1. orthorhombic Sn2TiCuSe5 (space group Cmc2_1, no. 36): DFT-HSE06 calculated band gap with SOC 0.00 eV
2. monoclinic Sn3Pd2Ca3 (space group C2/m, no. 12): DFT-r2SCAN calculated band gap with SOC 0.00 eV
3. orthorhombic Pt6Ni5Cr (space group Immm, no. 71): DFT-r2SCAN calculated band gap with SOC 0.00 eV
4. tetragonal Zn2PbBaF8 (space group I-4, no. 82): DFT-HSE06 calculated band gap with SOC 6.19 eV, calculated spin-orbit-corrected direct band-gap energy 6.19 eV
5. trigonal Np2SrRb3O9 (space group P-3m1, no. 164): DFT-r2SCAN calculated band gap with SOC 0.00 eV
6. PuPtGeH (space group P-6m2): DFT-r2SCAN calculated band gap with SOC 0.00 eV
7. tetragonal TlPt5As (space group P4/mmm, no. 123): DFT-HSE06 calculated band gap with SOC 0.00 eV
8. tetragonal ULiAsO (space group P4/nmm, no. 129): DFT-r2SCAN calculated band gap with SOC 0.00 eV
9. cubic Nb2Hf (space group Fd-3m, no. 227): DFT-r2SCAN calculated band gap with SOC 0.00 eV
10. hexagonal BiAu3 (space group P6_3/mmc, no. 194): DFT-HSE06 calculated band gap with SOC 0.00 eV
11. Y4Te3Se (space group R-3m): DFT-HSE06 calculated band gap with SOC 0.00 eV
12. tetragonal Al4GaPt3Ca2 (space group P-4m2, no. 115): DFT-r2SCAN calculated band gap with SOC 0.00 eV
13. monoclinic Nb3TaMg2N6 (space group C2/m, no. 12): DFT-HSE06 calculated band gap with SOC 0.00 eV
14. hexagonal NiYSb (space group P6_3mc, no. 186): DFT-HSE06 calculated band gap with SOC 0.00 eV
15. tetragonal SnAl3Au4Sr2 (space group P-4m2, no. 115): DFT-r2SCAN calculated band gap with SOC 0.00 eV
16. tetragonal SnNbHf2 (space group P4/mmm, no. 123): DFT-r2SCAN calculated band gap with SOC 0.00 eV
17. tetragonal Bi2InPd9 (space group P4/mmm, no. 123): DFT-r2SCAN calculated band gap with SOC 0.00 eV
18. Ca2IrGa2 (space group C2/c): DFT-r2SCAN calculated band gap with SOC 0.00 eV
19. Ca4ScSn3 (space group I4/mcm): DFT-r2SCAN calculated band gap with SOC 0.00 eV
20. Au3AlSn2 (space group Pm): DFT-r2SCAN calculated band gap with SOC 0.00 eV
21. rhombohedral Au6Pd (space group R-3m, no. 166): DFT-r2SCAN calculated band gap with SOC 0.00 eV
22. Pt2In3 (space group P-3m1): DFT-r2SCAN calculated band gap with SOC 0.00 eV
23. monoclinic Mn5MgI12 (space group C2/m, no. 12): r2SCAN+U+rVV10 calculated band gap with SOC 2.52 eV
24. cubic NiSbP (space group P2_13, no. 198): DFT-r2SCAN calculated band gap with SOC 0.00 eV
25. MgAu3Zn3 (space group R-3): DFT-r2SCAN calculated band gap with SOC 0.00 eV
26. Ni2PtCu2Ga2 (space group C2/m): DFT-r2SCAN calculated band gap with SOC 0.00 eV
27. hexagonal PtBaTe (space group P6_3/mmc, no. 194): DFT-HSE06 calculated band gap with SOC 0.00 eV
28. monoclinic PtIrLa4 (space group C2/c, no. 15): DFT-r2SCAN calculated band gap with SOC 0.00 eV
29. orthorhombic AuPd2ZnO6 (space group Cmmm, no. 65): DFT-r2SCAN calculated band gap with SOC 0.00 eV
30. CaCu5-type Ir5Nd: DFT-r2SCAN (remark: 4f levels left out) calculated band gap with SOC 0.00 eV
31. monoclinic AgIrLa2 (space group P2_1/m, no. 11): DFT-r2SCAN calculated band gap with SOC 0.00 eV
32. tetragonal lead dihydride (PbH2) (space group P4/nmm, no. 129): DFT-HSE06 calculated band gap with SOC 0.00 eV